When an extra Ni atom in amorphous HfAl2O5 (charge +1, mean over cells' lowest sites) is calculated with r²SCAN (remark: a learned potential made the glass), the Bader partial charge of nickel is 0.73 e and the net spin magnetization is 1 Bohr magnetons.

We ran r2SCAN on HSE06 geometries on Hf on Si's site next to interstitial Li in α-quartz SiO2 (space group P3221) (charge 0, spin 1/2, about C2 symmetry) (remark: this charge is never the stable one) and found that its integrated spin density summed over all Hf sites is 0.59 electrons, its integrated spin density summed over all Li sites is 0.01 electrons, its integrated spin density summed over all O sites is 0.38 electrons and its integrated spin density summed over all Si sites is 0.03 electrons.

When an adlayer of NiCp on Al-terminated NiAl(100) (supercell area of 1.0 nm²) is calculated with RPBE//rev-vdW-DF2 (remark: not checked against measurements), the mean reaction energy per adsorbate for forming the adlayer from Ni(s), CH₄(g) and H₂(g), at 1.0 nm⁻² is 4.71 eV, the mean reaction energy per adsorbate for forming the adlayer from Ni(s), CH₄(g) and H₂(g), at 2.0 nm⁻² is 4.89 eV, the mean reaction energy per adsorbate for forming the adlayer from Ni(s), CH₄(g) and H₂(g), at 3.0 nm⁻² is 5.07 eV and the mean reaction energy per adsorbate for forming the adlayer from Ni(s), CH₄(g) and H₂(g), at 4.0 nm⁻² is 5.80 eV.

We ran ωB97M-V/SMD//B3LYP-D4 on In–As bond oxidation in In(OH)₂(H₂O)-AsH₂ (InAs cluster model) by aqueous H₂O₂ (4 extra explicit H2O, [etchant] = 1 M, multistep oxidation pathway) (remark: this method missed its lab check; includes the metal's uptake of water; the metal may hold too few waters) and found that its Gibbs free energy of association of the separated reactants into the reactant complex at 25 °C is -20.8 kJ/mol, its free energy of the first intermediate with respect to the isolated reactants, after oxidant splitting with the bond intact and no new non-aqua group on the metal, 25 °C is -247.7 kJ/mol, its free energy of the second transition state (2 hydrogen transfers) with respect to the isolated reactants at 25 °C is -236.0 kJ/mol, its ΔG(Int2) relative to separated reactants at 25 °C, with intact bond and no new group except water on the metal following oxidant splitting is -271.1 kJ/mol and its Gibbs free energy change from the separated reactants to the product complex at 25 °C is -281.9 kJ/mol.

When a neutral Sn atom on In's site in clean (101̄0)-oriented InN surface (1.61 nm² supercell) is calculated with rev-vdW-DF2//r2SCAN+rVV10 (remark: r2SCAN+rVV10 missed its lab check), the surface segregation energy from the 6th atomic layer, negative if favorable is 0.08 eV, the segregation energy from the 6th to the 2nd atomic layer, negative if favorable is -0.41 eV, the energy change on moving the atom from the sixth layer to the third layer is 0.08 eV and the ΔE(6→4), negative when favorable is -0.10 eV.

We ran r2SCAN+rVV10 on polar o-ZrO₂ co-doped with cation-site V (6.25%) and anion-site N (3.12%) (cell and ions relaxed to zero stress, single Zr₃₀V₂O₆₂N₂ SQS cell, single-domain state, 1 along the long axis, 3 along P measured from the fluorite phase) (remark: not checked against measurements; functionals disagree widely) and found that its e33 is -1.77 C/m².

When a manganese adatom on rhodium (111) (adsorption only, no surface reaction) is calculated with PBEsol (remark: the same calculation in r2SCAN+rVV10 missed its lab check), the binding energy relative to the free atom (positive = bound) is 3.98 eV.

We ran r²SCAN on an O atom (bonded to 1 In and 2 Ga at 1.86 to 2.23 Å) in amorphous InGaZnO_x (In/Ga/Zn molar ratio 2/3/1) (undefected host, quenched structure no. 6) (remark: such values missed their lab check; a learned potential made the glass) and found that its C_Q (e²qQ/h) of ¹⁷O is 5.19 MHz and its η_Q is 0.27.

When the aqueous cleavage of the Ge-Ge bond of Ge(GeH₃)₂(OH)-GeH₃ (a cluster model of germanium) by F⁻ with NH₄⁺ (reactants plus 3 explicit H2O, preformed etchant complex conc. 1 M, direct non-adduct route) is calculated with r2SCAN-D4/SMD//B3LYP-D4 (remark: this method missed its lab check), the Gibbs free energy of association of the separated reactants into the reactant complex at 25 °C is 20.3 kJ/mol, the G_rel of the intermediate after bond scission and attachment of a new group to the center (25 °C, reference: separated reactants) is 108.0 kJ/mol, the Gibbs energy ΔG of transition state 2 (transfer of hydrogen) relative to the infinitely separated reactants at 25 °C is 113.3 kJ/mol and the Gibbs free energy change from the separated reactants to the product complex at 25 °C is 39.6 kJ/mol.

When a single Pd adatom on monolayer 1T-PtS2 is calculated with r2SCAN+rVV10 (remark: this method missed its lab check on metal adatoms), the energy change on adsorbing an isolated atom on the surface (negative if bound) is -2.712 eV.

When a bilayer of SnSSe (Se-Sn-S from the bottom) on GaSe sliding from AbbA BcA to AbbA CaB stacking (sites labeled bottom to top, uppercase for anions and lowercase for cations, strained to the same lattice parameter) is calculated with rev-vdW-DF2 (remark: not checked against measurements; sensitive to the choice of valence shells), the interlayer binding energy (in AbbA BcA stacking) is 16.54 meV/Å², the energy barrier for interlayer sliding away from AbbA BcA stacking is 16.46 meV per unit cell, the sliding barrier per area (out of AbbA BcA stacking) is 1.337 meV/Å², the energy barrier for sliding out of AbbA CaB stacking is 13.21 meV per unit cell and the peak interlayer shear stress (out of AbbA BcA stacking) is 288 MPa.

We ran RPBE//r2SCAN+rVV10 on the reaction O-H* + Ti(NMe2)4 → O-Ti(NMe2)3* + HNMe2 (first ligand exchange) on hydroxylated bixbyite In2O3(111), with 3.4 bridging OH per nm² (1.78 nm² cell) (remark: r2SCAN+rVV10 missed its lab check on barriers; a barrierless path may exist; a lower path may exist; other bonds change too) and found that its activation barrier from the adsorbed state is -0.06 eV, its apparent activation energy (TS relative to the separated reactants) is 1.40 eV, its reverse activation energy from the adsorbed products is 1.20 eV and its energetic span δE, max(E_j − E_i) with state j after state i, desorption included is 1.46 eV.

We ran r²SCAN on an arsenic vacancy adjacent to a carbon dopant on an arsenic site in AlAs (charge 0, Cs symmetry, local vibrational mode: the 2nd highest of 11 found about its light atoms) (remark: the defect has a further local mode, which wasn't calculated) and found that its wave number within the harmonic approximation is 606 cm-1, its harmonic wavenumber for a supercell of 64 lattice sites with single-k-point sampling is 608 cm-1 and its ω_harm (¹²C → ¹³C at the defect's C) is 586 cm-1.

We ran r2SCAN+rVV10 on rescaled rev-vdW-DF2 geometries on O diffusion toward the bulk at the Si/Ti-terminated (131) face of TiSi₂ in the C54 phase (axes a < b < c, 1.4 O atoms/nm², from its most stable site up to 2.15 Å deep to that 2.15 to 4.3 Å deep) (remark: not checked against measurements; run without spin, though it may be magnetic; a lower route may have been missed; not the effective barrier, as the route passes a lower minimum that would trap the atom) and found that its energy of the saddle point relative to the starting site, without zero-point energy is 1.07 eV.

When the etch step (*N)2(*NH)SiF + HCl(g) → (*N)(*NH)SiClF + *NH (HCl breaking the Si-N back bond (to *N)) on amorphous Si3N4 with 4.3 F and 4.3 NH per nm² (at the Si that starts bonded to F at 1.59, N at 1.69, N at 1.80 and N at 1.84 Å, whose 1.80 Å bond breaks, 1.16 nm² cell) is calculated with HSE06-D3(BJ)//r2SCAN+rVV10 (remark: a ligand bridges two atoms, which the equation doesn't show; its edge-sharing tetrahedra may be unusually reactive; one patch of a glass that a learned potential made; one site of one small amorphous model; the surface is metastable, as it has a lower form), the theoretical post-reaction thin-slab bandgap (products adsorbed, surface states included) is 5.12 eV.

We ran r2SCAN ΔSCF on a phosphorus–gallium divacancy in GaP (charge 0, atom: P with 4 Ga at 2.31 to 2.41 Å, 3.9 Å from the defect) (remark: such values missed their lab check, which had only other elements; one k-point can split like atoms by about 0.3 eV) and found that its P 2p core-level shift (CLS) referenced to the ideal bulk crystal is 0.37 eV, its P 2p BE shift due to initial-state effects, relative to the perfect lattice is 0.40 eV and its final-state term of the P 2p CLS (referenced to the defect-free bulk) is -0.03 eV.

We ran DD-RSH-CAM on a cerium dopant on a dysprosium site in Dy₂O₃ (space group #206) (substitutional site 8a, coordination number 6 with O ligands, mean bond length at the site 2.28 Å) (remark: less sure for a partly filled d or f shell; the host's gap may be too wide; not checked against measurements) and found that its (0/+) CTL above the VBM is 4.21 eV, its (0/+) CTL below the CBM is 2.51 eV, its (−/0) CTL above the VBM is 6.31 eV and its (−/0) CTL below the CBM is 0.42 eV.

We ran rev-vdW-DF2 on subsurface interstitial P under the Si-terminated PtSi(011) surface (axes b < a < c, 1.3 P atoms/nm², most stable site 2.37 to 4.73 Å deep) (remark: this method missed its lab check on pure metals; metastable, as a structure with a displaced host atom lies lower) and found that its ΔE_abs for PH₃(g) → P(abs) + 3/2 H₂(g) (negative if exothermic) is 2.87 eV and its energy difference ΔE with respect to P at the surface adsorption site is 3.15 eV.

We ran HSE06 on a cerium dopant on a zirconium site in Pb₂ZrTiO₆ (space group #160) (remark: this charge state isn't settled) and found that its nearest-neighbour Ce–O distance, charge state +4 is 2.08 Å, its Ce off-site displacement, q = +4 is 0.19 Å, its nearest-neighbour Ce–O distance, charge state 0 is 2.12 Å, its Ce off-site displacement, q = 0 is 0.14 Å, its nearest-neighbour Ce–O distance, charge state -1 is 2.23 Å and its Ce off-site displacement, q = -1 is 0.04 Å.

We ran ωB97M-V/SMD//B3LYP-D4 on the third intermediate in the aqueous cleavage of the Si-N bond of Si(NHSiH3)(NH2)2-NH2 (a cluster model of silicon nitride) by HF with H3PO4 (3 further explicit waters, etchant at 1 mol/L, its parts already together, associative path; at this point: adduct) and found that its Wiberg bond index of the Si–N bond to the leaving group is 0.47, its charge of the central Si in Knizia's intrinsic atomic orbital scheme is 1.77 e and its partial charge on the leaving nitrogen from intrinsic atomic orbital analysis is -0.76 e.

We ran DD-r2SCAN on C on Al's site in alpha-Al2O3 (space group R-3c) (net spin 1 μB at charge 0 and 0 μB at charge -1) (remark: it has rearranged away from the named sites) and found that its (−/0) CTL above the VBM is 6.25 eV and its (−/0) CTL below the CBM is 3.89 eV.

When Cl occupying the oxygen site in amorphous 1:4:1 In-Ga-Zn oxide (mean across sites) is calculated with DD-PBE0 (remark: a learned potential made the glass; not checked against measurements; the sites that gave a value needn't be typical; some of the neutral vacancies are shallow in r2SCAN, and may ionise in a larger cell), the Fermi level, counted upwards from the conduction band minimum, at which the ion takes two electrons and parts into a neutral O vacancy and a distant ion (charge +1) is -0.16 eV.

We ran HSE06 on a sulfur dopant on an oxygen site adjacent to a lanthanum dopant on a hafnium site in m-HfO₂ (charge 0, spin 1/2, on the O site with 3 Hf at a mean 2.08 Å, about C1 symmetry, nucleus: O with 3 Hf at 2.09 to 2.23 Å and 1 La at 2.42 Å, 3.01 Å from the atom with the most spin) (remark: this charge is never the stable one) and found that its oxygen-17 hyperfine interaction tensor eigenvalue closest to zero is -3.07 MHz, its ¹⁷O A-tensor eigenvalue of intermediate magnitude is -3.08 MHz, its largest-magnitude principal value of the ¹⁷O hyperfine tensor is -14.3 MHz and its core-polarization contribution to the ¹⁷O isotropic hyperfine coupling constant is 2.94 MHz.

We ran r2SCAN+rVV10 on a Sn atom (in C4H12N2Sn; bonded to 2 N, and to 4 O of the surface) of the adsorbed product of the step O-H* + O-Sn(NMe2)3* → (O)2Sn(NMe2)2* + HNMe2 (earlier: Sn(NMe2)4 binds at O-H and loses NMe2 as HNMe2) on hydroxylated β-Ga2O3(010), with 5.8 terminal OH and 5.8 bridging OH per nm² (coverage 0.73 per nm²) (remark: the product may have lower forms) and found that its min. Sn-N bond distance is 2.04 Å, its longest Sn–N bond length is 2.07 Å, its shortest Sn–O bond length to the surface is 2.09 Å, its maximum Sn–O bond distance to the substrate is 2.21 Å and its height along the surface normal, measured from the adsorbate-free slab's topmost heavy atom is 0.0 Å.